Computed values

Within r2SCAN, Pb₇TeO₁₃ in R3m is found to have an energy offset between the first and second valence bands of 0.03 eV.
Within r2SCAN+rVV10, CaGa2Br6 in R3 is found to have an energy offset between the first and second valence bands of 1.00 eV.